{"formula": "La2Fe2CoPtB4", "sg": "C222", "case": "+1.5% [001] uniaxial strain", "xc": "DFT (r2SCAN)", "D(E) averaged from about 0.2 eV below to about 0.2 eV above EF [states/eV per atom]": 0.443, "energy relative to the unstrained structure [meV per atom]": 2.779, "uniaxial stress σ (positive in tension) [GPa]": 4.272}
{"formula": "Mg2ScAs2", "sg": "P-3m1", "case": "-1% (10-10) biaxial strain", "xc": "r2SCAN+D3(BJ)", "D(E) averaged from about 0.2 eV below to about 0.2 eV above EF [states/eV per atom]": 0.434, "energy relative to the unstrained structure [meV per atom]": 1.577, "mean in-plane normal stress in the tension-positive convention [GPa]": -1.298}
{"formula": "A15 Nb3In", "case": "+0.75% [110] uniaxial strain", "xc": "DFT (r2SCAN)", "D(E) averaged from about 0.2 eV below to about 0.2 eV above EF [states/eV per atom]": 1.444, "energy relative to the unstrained structure [meV per atom]": -0.265, "uniaxial stress σ (positive in tension) [GPa]": -0.762}
{"formula": "Mg2RhAl", "sg": "P63/mmc", "xc": "DFT (PBEsol)", "D(E) averaged from about 0.2 eV below to about 0.2 eV above EF [states/eV per atom]": 0.562, "shear modulus (VRH average) [GPa]": 39.40, "isotropic Young's modulus in the Voigt–Reuss–Hill (VRH) scheme [GPa]": 102.9, "C11 [GPa]": 159.8, "C12 [GPa]": 82.30, "C13 [GPa]": 58.48}